## Sr<sub>2</sub>SeS in R-3m
DD-r2SCANH with spin-orbit coupling results
bandgap difference (lowest direct − fundamental, DD-r2SCANH): 0.62 eV

## zinc titanium oxide Zn<sub>2</sub>Ti<sub>3</sub>O<sub>8</sub> in P6<sub>3</sub>mc
DD-r2SCANH with spin-orbit coupling results
bandgap difference (lowest direct − fundamental, DD-r2SCANH): 0.07 eV

## BaSb<sub>2</sub>O<sub>4</sub> in C2/m
DD-r2SCANH with spin-orbit coupling results
bandgap difference (lowest direct − fundamental, DD-r2SCANH): 0.18 eV

## perovskite GaHoO<sub>3</sub>
DD-r2SCANH results
remark: 4f levels left out
bandgap difference (lowest direct − fundamental, DD-r2SCANH): 0.00 eV

## monoclinic gallium(III) sulfide
DD-r2SCANH with spin-orbit coupling results
bandgap difference (lowest direct − fundamental, DD-r2SCANH): 0.00 eV

## t-hafnium oxide
DD-r2SCANH with spin-orbit coupling results
bandgap difference (lowest direct − fundamental, DD-r2SCANH): 0.07 eV

## potassium copper zirconium sulfide KCuZrS<sub>3</sub> in Cmcm
DD-r2SCANH with spin-orbit coupling results
bandgap difference (lowest direct − fundamental, DD-r2SCANH): 0.03 eV

## DyHO in R-3m
DD-r2SCANH results
remark: 4f levels left out
bandgap difference (lowest direct − fundamental, DD-r2SCANH): 0.91 eV

## pyrochlore Y2Hf2O7 in Fd-3m
DD-r2SCANH with spin-orbit coupling results
bandgap difference (lowest direct − fundamental, DD-r2SCANH): 0.00 eV

## calcium gallogermanate in C2
DD-r2SCANH with spin-orbit coupling results
bandgap difference (lowest direct − fundamental, DD-r2SCANH): 0.00 eV

## InSnCl3 in R-3
DD-r2SCANH with spin-orbit coupling results
bandgap difference (lowest direct − fundamental, DD-r2SCANH): 0.06 eV

## CdBe4Te5 in I-4m2
DD-r2SCANH with spin-orbit coupling results
bandgap difference (lowest direct − fundamental, DD-r2SCANH): 0.00 eV

## barium pentatitanate in P2<sub>1</sub>/c
DD-r2SCANH with spin-orbit coupling results
bandgap difference (lowest direct − fundamental, DD-r2SCANH): 0.00 eV

## BiBO3 in P21/c
DD-r2SCANH with spin-orbit coupling results
bandgap difference (lowest direct − fundamental, DD-r2SCANH): 0.08 eV

## barium lutetium oxide Ba<sub>2</sub>Lu<sub>2</sub>O<sub>5</sub> in Pbam
DD-r2SCANH with spin-orbit coupling results
bandgap difference (lowest direct − fundamental, DD-r2SCANH): 0.15 eV

## Ca<sub>3</sub>GeSi<sub>2</sub>O<sub>9</sub> in P-1
DD-r2SCANH with spin-orbit coupling results
bandgap difference (lowest direct − fundamental, DD-r2SCANH): 0.15 eV

## copper indium gallium sulfide Cu<sub>2</sub>InGaS<sub>4</sub> in I-42m
DD-r2SCANH with spin-orbit coupling results
bandgap difference (lowest direct − fundamental, DD-r2SCANH): 0.00 eV

## Bi<sub>9</sub>LiSi<sub>6</sub>O<sub>26</sub> in P3
DD-r2SCANH with spin-orbit coupling results
bandgap difference (lowest direct − fundamental, DD-r2SCANH): 0.20 eV

## scandium niobate in C2/c
DD-r2SCANH with spin-orbit coupling results
bandgap difference (lowest direct − fundamental, DD-r2SCANH): 0.15 eV

## La2SiO4(CN2) in P21/c
DD-r2SCANH with spin-orbit coupling results
bandgap difference (lowest direct − fundamental, DD-r2SCANH): 0.13 eV

## LiTaO2 in P63/mmc
DD-r2SCANH with spin-orbit coupling results
bandgap difference (lowest direct − fundamental, DD-r2SCANH): 0.00 eV

## BGO (bismuth germanate)
DD-r2SCANH with spin-orbit coupling results
bandgap difference (lowest direct − fundamental, DD-r2SCANH): 0.05 eV

## tetragonal BeAg₂SiS₄ in I4̄, tetragonal
DD-r2SCANH with spin-orbit coupling results
bandgap difference (lowest direct − fundamental, DD-r2SCANH): 0.15 eV

## rooseveltite (bismuth arsenate)
DD-r2SCANH with spin-orbit coupling results
bandgap difference (lowest direct − fundamental, DD-r2SCANH): 0.10 eV